PET-MAD-S 1.6+D3(BJ) (machine-learned potential) run on chalcopyrite CuGaSe2 (I-42d), neutral Ga-on-Cu antisite, 32-atom cell, from the pure elements finished: energy of formation = 1.0 eV
SevenNet-0 (machine-learned potential) run on ordered AuAl1.25Ga0.75 (P-43m), neutral V_Al defect (site 2 of 3), 24-atom cell, from the pure elements finished: energy of formation = 0.9 eV
rev-vdW-DF2 run on C (carbon) (C2/m), neutral V_C defect (site 2 of 2), 36-atom cell, from the pure elements finished: energy of formation = 7.8 eV
PBEsol run on Ta2Nb2CN3 (P3m1), neutral N-on-C antisite, 32-atom cell, from the pure elements (remark: doubtful: it includes the strain energy of another functional's geometry) finished: energy of formation = -1.3 eV
PET-OMat-S (machine-learned potential) run on Al3As2Sb (P3m1), neutral Al_As defect (site 4 of 4), 36-atom cell, from the pure elements finished: energy of formation = 3.2 eV
LDA run on ordered Mg0.5Zn0.5O (C2/m), neutral V_Zn defect, 48-atom cell, from the pure elements (remark: doubtful: it includes the strain energy of another functional's geometry) finished: energy of formation = 5.5 eV
PBEsol run on AsIn6P5 (C222), neutral V_P defect (site 1 of 3), 24-atom cell, from the pure elements finished: energy of formation = 2.4 eV
LDA run on cristobalite-type boron arsenate, neutral As_B defect, 30-atom cell, from the pure elements (remark: doubtful: it includes the strain energy of another functional's geometry) finished: energy of formation = 5.5 eV
r²SCAN run on wurtzite magnesium telluride (P63mc), neutral Li_i defect, 36-atom cell, Te-rich finished: energy of formation = 1.0 eV
r2SCAN+rVV10 run on Mo2S8TaW (Pmm2), neutral W_S defect (next to 1 Mo and 2 W), 24-atom cell, from the pure elements finished: energy of formation = 5.1 eV
PBE+D3 run on WZ aluminum arsenide, neutral V_Al defect, 72-atom cell, Al-rich (remark: doubtful: it includes the strain energy of another functional's geometry) finished: energy of formation = 3.8 eV
PBEsol run on Al2GaInN4 (P-42m), neutral V_In defect, 64-atom cell, from the pure elements finished: energy of formation = 6.0 eV
rev-vdW-DF2 run on ordered MoSe0.5Te1.5 (P3m1), neutral V_Se defect, 24-atom cell, from the pure elements finished: energy of formation = 3.4 eV
SevenNet-l3i5 (machine-learned potential) run on HfSSe3Ti (P3m1), neutral Ti_i defect, 24-atom cell, from the pure elements (remark: doubtful: it includes the strain energy of another functional's geometry) finished: energy of formation = -1.6 eV
rev-vdW-DF2 run on NbSe4W (P-6m2), neutral Nb_W defect, 24-atom cell, from the pure elements finished: energy of formation = -1.0 eV
PBEsol run on AsCa2Cl (P3m1), neutral V_Cl defect, under +1.5% of biaxial strain in the (0001) plane (on the ordered crystal's own axes), 36-atom cell, from the pure elements (remark: doubtful) finished: energy of formation = 4.4 eV